Q: What does HSE06 give for Pb6SSe4Te (P3m1)?
A: The volume is 29.7 Å^3/atom.

Task: estimate the PBEsol result for MoSnS4 (I-4) (remark: doubtful: the cell is unstable against strain in DFT).
Answer: C11 15.76 GPa, C12 7.87 GPa, C13 11.43 GPa, C33 26.63 GPa and C44 -21.61 GPa

Q: What does PET-OMat-S (machine-learned potential) give for CsNa2LaCl6 (#146)?
A: The volume is 32.4 Å^3/atom.

Q: What does r2SCAN give for CaMo2O4 (#141) (+3.6% uniaxial strain along [100])?
A: The magnetic moment is 0.00 μB per atom.

Task: estimate the EAM (force field) result for TiMo7 (#65).
Answer: volume 15.8 Å^3/atom

Q: What does MACE-MPA-0 (machine-learned potential) give for LiScIrP (#216)?
A: The G_Hill is 21.57 GPa, the Young's modulus E in the Hill approximation is 61.79 GPa, the C11 is 186.6 GPa, the C12 is 133.9 GPa, the C44 is 18.88 GPa and the isotropic Poisson ratio (VRH) is 0.432.

Task: estimate the PBEsol result for Ti2SbS (#160).
Answer: ⟨ρλ⟩ (orientational average) 12.58 10⁻¹⁶ Ω m², ρλ perpendicular to the c-axis 11.97 10⁻¹⁶ Ω m², bulk resistivity × MFP, c direction 14.00 10⁻¹⁶ Ω m², isotropic Poisson ratio (VRH) 0.260, vL (polycrystal) 6.025 km s⁻¹ and transverse wave speed cT in a polycrystalline solid 3.432 km s⁻¹

Q: What does LDA (VWN) give for Au3Zn2 (Immm)?
A: The electronic density of states near the Fermi level (within about 0.2 eV) is 0.246 states/eV per atom.